Simulation summary

HSE06 on r²SCAN geometries gives an O atom (neighbours Zn at 1.94 Å (which has 5 O), Zn at 1.95 Å (4 O), In at 2.08 Å (4 O); 3.11 Å from the defect) at an O vacancy holding one H (charge 0; as H on metal; the missing O was bonded to 1 In, 1 Ga and 1 Zn; nearest metals Ga at 1.8 Å, In at 2.0 Å, Zn at 2.5 Å, Zn at 2.8 Å and Ga at 3.6 Å) in non-crystalline InGaZnO4 (remark: a learned potential made the glass; it may ionize in a larger cell; this form is never the stable one in HSE06) a net s spin on the atom (in its PAW sphere) of 0.008 electrons and a net p spin on the atom (in its PAW sphere) of 0.091 electrons.